Computed values

r2SCAN+rVV10 run on freestanding (011)-oriented monoclinic Hf₀.₅Zr₀.₅O₂ (P21/c) thin film with a thickness of 8 cation layers, Hf and Zr in alternate planes, 1×2 cell, bare (remark: not checked against measurements; the k-mesh can miss a band edge) finished: ionization energy averaged over both surfaces = 6.29 eV, mean electron affinity of the two faces = 2.09 eV, calculated energy gap (counting any surface states) = 4.21 eV
r2SCAN+rVV10 run on a free-standing (101) film of 5 cation layers cut from tetragonal (P42/nmc) ZrO2, indexed on a 3.6 × 3.6 × 5.2 Å cell, at -1.5% biaxial strain, bare (remark: not checked against measurements; the k-mesh can miss a band edge) finished: ionization energy averaged over both surfaces = 7.29 eV, mean electron affinity of the two faces = 3.02 eV, calculated energy gap (counting any surface states) = 4.28 eV
r2SCAN+rVV10 run on a free-standing (001) film of 2 cation layers cut from polar orthorhombic (Pca21) HfO2, polar axis c, with 2 H2O taken up on each face and 1 × (H⁺ taken off on the positive face and H⁺ added on the negative face) per 26 Å² cell (remark: not checked against measurements; sensitive to the arrangement of H; the k-mesh can miss a band edge) finished: IP of the P+ surface = 5.97 eV, IP (P⁻ surface) = 6.11 eV, electron affinity χ of the positively poled surface = 0.93 eV, electron affinity of the negative polar surface = 1.08 eV, calculated energy gap (counting any surface states) = 5.03 eV
r2SCAN+rVV10 run on 4-cation-layer brookite TiO₂(111) slab in vacuum, indexed on a 9.2 × 5.4 × 5.1 Å cell, bare (remark: not checked against measurements; the k-mesh can miss a band edge) finished: ionization energy averaged over both surfaces = 7.61 eV, mean electron affinity of the two faces = 4.73 eV, calculated energy gap (counting any surface states) = 2.88 eV